Task: estimate the LAK on r2SCAN geometries result for an O atom (bonded to 2 In, 1 Ga and 1 Zn; to 1 In, 1 Ga and 2 Zn without the defect; 2.80 Å from the defect) at interstitial H (charge +1; as a hydroxyl; nearest metals Zn at 2.4 Å, Zn at 2.5 Å, Zn at 2.6 Å, In at 2.7 Å and Zn at 2.9 Å) in amorphous form of InGaZnO$_4$ (remark: such values missed their lab check; a learned potential made the glass; includes a lasting rearrangement of the glass).
Answer: ¹⁷O quadrupolar coupling constant C_Q 2.84 MHz